[r²SCAN] Sn2S3Te, neutral Sn vacancy (next to 5 S and 1 Te) in a sheet, 36-atom supercell, referenced to the pure elements: formation energy = 2.4 eV
[HSE06] KTlAu2Te2 [P-3m1, trigonal], neutral native K interstitial, 24-atom supercell, referenced to the pure elements (remark: doubtful: it includes the strain energy of another functional's geometry): formation energy = 0.6 eV
[r²SCAN] BaCuN [P42/mmc], neutral N vacancy, 24-atom cell, from the pure elements: formation energy = 1.9 eV
[GGA-PBEsol] Ti2SiGe3 [C222, orthorhombic], neutral Si vacancy, 36-atom supercell, referenced to the pure elements: formation energy = 2.3 eV
[r²SCAN] RbScSe2O6 [P63mc], neutral O vacancy (3-fold site), 40-atom cell, from the pure elements: formation energy = 3.0 eV
[GGA-PBEsol] CaLa2CSn [P4/mmm, tetragonal], neutral Sn vacancy, 30-atom supercell, referenced to the pure elements: formation energy = 3.5 eV
[optB88-vdW] CaGaI3 [C2/m, monoclinic], neutral Ca vacancy, 30-atom supercell, referenced to the pure elements (remark: doubtful: it includes the strain energy of another functional's geometry): formation energy = 5.3 eV
[SevenNet-0 (machine-learned potential)] Pt4NiAu [P4/mmm, tetragonal], neutral Pt vacancy (next to 4 Au and 8 Pt), 24-atom supercell, referenced to the pure elements: formation energy = 0.3 eV